HSE06-D3(BJ)//r2SCAN+rVV10 with a ωB97M-V cluster correction predicts that the etch step (*O)SiF3 + HF(g) → *OH + SiF4(g) (HF breaking the last Si-O back bond; once the site has reacted with 1 HF) on α-quartz SiO2(0001) with 9.7 F per nm² (1.44 nm² cell) (remark: r2SCAN+rVV10 missed its lab check on barriers) has an activation barrier relative to the adsorbed reactants of 1.21 eV, an E(TS) − E(separated reactants) of 0.98 eV and a backward activation energy E_a,b (adsorbed products as reference) of 1.51 eV. rev-vdW-DF2//r2SCAN+rVV10 gives the etch step *NbF3 + *F → NbF4(g) (the Nb is an adatom, and takes F from the terrace) on Nb(110) + 3.3 F nm⁻² (terrace) (cell area 1.23 nm²) (remark: not checked against measurements; a higher saddle may lie on the way; the initial surface has a lower form) an activation barrier of 0.43 eV. optB88-vdW//r2SCAN+rVV10 predicts that the reaction benzotriazole → C6H4N3* + H* (by N-H scission, opening one of the surface's Si-N bonds) on amorphous Si3N4 with 4.3 NH2 and 4.3 NH per nm² (1.16 nm² cell) (remark: r2SCAN+rVV10 missed its lab check on barriers; its edge-sharing tetrahedra may be unusually reactive; one patch of a glass that a learned potential made; the slab has a lower form) has an activation energy from the adsorbed state of 0.50 eV and an apparent barrier (transition state vs. separated reactants) of -0.70 eV. r2SCAN+rVV10 gives the reaction O-H* + O-GaMe2* → (O)2GaMe* + CH4 (later ligand exchange; following O-H* + GaMe3 → O-GaMe2* + CH4; the grafted Ga is bonded to one O and one OH of the surface) on hydroxylated rutile-phase SnO₂(110) bearing 4.7 terminal and 4.7 bridging OH groups per nm² (surface supercell of 1.29 nm²) (remark: this method missed its lab check on barriers; other bonds change too; sensitive to the slab's thickness) an activation barrier of 1.28 eV and an energy barrier of the reverse surface reaction, from adsorbed products of 0.61 eV. r2SCAN+rVV10 predicts that the reaction Cl* + H* → HCl(g) (recombinative desorption) at the two atoms of one dimer (Si-Cl and Si-H) on otherwise H-covered Si(001)-2×1, strained by −1.5% in its plane (2.29 nm² cell) (remark: this method missed its lab check on barriers; the saddle may be that of another motion) has an activation barrier of 2.81 eV, an energy barrier of the reverse surface reaction, from adsorbed products of 0.01 eV and an energetic span δE, max(E_j − E_i) with state j after state i, desorption included of 3.07 eV. HSE06-D3(BJ)//r2SCAN+rVV10 predicts that the reaction BuCCH → C6H9* + H* (by C-H scission; BuCCH = 1-hexyne) on amorphous Al₂O₃ with 7.2×10¹⁴ OH/cm² (supercell area of 1.11 nm²) (remark: r2SCAN+rVV10 missed its lab check on barriers; a lower path may exist; includes a surface proton's move; one patch of a glass that a learned potential made; the slab has a lower form) has an activation energy from the adsorbed state of 1.42 eV. r2SCAN+rVV10 predicts that the reaction SiH2* → Si* + H2(g) (elimination from an adsorbed fragment; the group's H leaves with one of its own H atoms) bridging the two atoms of one dimer (Ge and Ge) on otherwise clean Si(001)-2×1, with its top layer of Ge (2.36 nm² cell) (remark: not checked against measurements; a higher saddle may lie on the way) has an activation barrier of 1.74 eV and an energy barrier of the reverse surface reaction, from adsorbed products of 0.28 eV. r2SCAN+rVV10 gives the reaction acetone → C3H6O* (in which its C bonds to the surface's N) on pristine (100) surface of TiN (supercell area of 1.16 nm²) (remark: this method missed its lab check on barriers) an activation energy from the adsorbed state of 0.76 eV and an apparent barrier (transition state vs. separated reactants) of -0.56 eV. PBE0-D3(BJ) on r2SCAN+rVV10 geometries gives the reaction Ge-O + HF → Ge-F + H-O of one molecule with one Ge-O bond in amorphous GeO₂ network (one site chosen for a low-lying TS, d(Ge–O) = 1.76 Å, ∠Ge–O–Ge = 110°, 4 O on the attacked Ge, 2 Ge on the leaving O) (remark: barely checked against measurements; a learned potential made the glass; other bonds change too; probably about 0.2 eV too low, to judge by coupled cluster on molecules; the attacked bond doesn't fully break) a reaction barrier measured from the molecule's most stable state beside the bond of 0.69 eV. rev-vdW-DF2//r2SCAN+rVV10 gives the reaction AlCl3 → AlCl2* + Cl* on Ru (0001), bare (supercell area of 1.01 nm²) (remark: r2SCAN+rVV10 missed its lab check on barriers) an activation energy from the adsorbed state of 0.03 eV and an apparent barrier (transition state vs. separated reactants) of -2.26 eV. HSE06-D3(BJ)//r2SCAN+rVV10 gives the reaction C5H7O2* + H* → Hacac at a full inhibitor layer of acetylacetone (enol) (bound by Hacac + OH* → C5H7O2* + H2O; 2.0 per nm²) on amorphous TiO₂ with 4.1×10¹⁴ OH/cm² (supercell area of 1.46 nm²) (remark: r2SCAN+rVV10 missed its lab check on layers' densities and losses; a higher saddle may lie on the way; one patch of a glass that a learned potential made) an activation energy of 0.39 eV. r2SCAN+rVV10 gives the reaction SiH2Cl2(g) → SiH2Cl* + Cl* (dissociative adsorption) at the two atoms of one dimer (bare Ge and bare Ge) on otherwise H-covered Ge(001)-2×1 (2.56 nm² cell) (remark: this method missed its lab check on barriers) an activation barrier relative to the adsorbed state of 0.31 eV, an apparent activation energy (TS relative to the separated reactants) of -0.10 eV, a reverse activation energy of 1.50 eV and a ΔE‡_overall, largest rise from any state to a subsequent one of 0.31 eV.